First-principles data

Compound  Case  Functional  Remark  ΔE_uptake of the ligand [eV]
amorphous-phase HfOF₂  reaction Hf* + F* + Hacac(g) → Hf(acac)* + HF(g) at a top Hf atom (originally bonded to 6 F), surface unit cell of 1.39 nm²  RPBE//r2SCAN+rVV10  not checked against measurements; one site of one small amorphous model  0.09